Computed values

When Li4Nb3Mn3Te2O16 (space group Cm, #8) (+2.4% uniaxial strain along [010]) is calculated with r2SCAN (remark: not the ground state), the average volume per atom is 12.5 Å^3/atom.